Pb₃Si₃N₈ in P-6, no. 174 was studied in r2SCAN meta-GGA, where its electron effective mass m* equals 0.26 m_0.

Within DFT (PBEsol), K₅PtCuO₂ in P4/mmm, no. 123 (in the K₅PtAuO₂ lattice) is found to have a GH of 12.59 GPa, a Hill Young's modulus EH of 32.14 GPa, a second-order elastic constant C11 of 48.75 GPa, a second-order elastic constant C12 of 5.71 GPa, a second-order elastic constant C13 of 8.99 GPa and a second-order elastic constant C33 of 76.27 GPa.